Computed values

PBE predicts that HfZr₂C₃ [I4/mmm, tetragonal] (at the lattice parameters of Zr₂TaC₃) has an average distance from each atom to its closest neighbor of 2.300 Å and an average Hf-site bond length (6 nearest neighbors) of 2.308 Å.